CrMo$_{2}$Se$_{2}$S$_{4}$ in R3m by r2SCAN+rVV10 -> electron band mass 1.60 m_0
BaBeNpN$_{3}$ in P$\bar{1}$ by DFT-r2SCAN -> electron band mass 1.00 m_0
Tl3Mg2US6 in C2/m by DFT-r2SCAN -> electron band mass 4.30 m_0
RbMgP in P4/nmm by r2SCAN+rVV10 -> electron band mass 0.33 m_0